Calculated properties

At the HSE06@PBE level, ZnSn3O4 (P4mm) (at 0.5 GPa) shows a computed lowest direct bandgap of 2.286 eV.
According to GGA-PBEsol, manganese monotelluride (MnTe) (Fm-3m) (spins ferromagnetic) has a net magnetic moment μ of 2.12 μB per atom.
According to RPBE, ordered CrW₀.₅Mo₀.₅N₂ (Cm) (remark: doubtful: it includes the strain energy of another functional's geometry) has an E_form of -0.39 eV per atom.
At the DFT-LDA level, ordered Al₀.₅Ga₁.₅NP (P3m1) (+2.4% biaxial strain in the (0001) plane) shows a density of states at the Fermi level of 0.098 states/eV per atom.
At the PET-OMat-S (machine-learned potential) level, HgPNI₂ (Amm2) (remark: doubtful: it includes the strain energy of another functional's geometry) shows an E_form of 0.12 eV per atom.
At the GGA-PBE level, W₂TaAg (Cmm2) shows an E_form of 0.22 eV per atom.
According to GGA-PBEsol, Co₉NbTaTi (P4mm) has a mean atomic volume of 11.3 Å³/atom.
At the MACE-MPA-0 (machine-learned potential) level, Ca2TiSnO6 (P4/mmm) (remark: without LO-TO splitting) shows a maximum zone-center phonon frequency (no LO-TO splitting) of 792 cm⁻¹.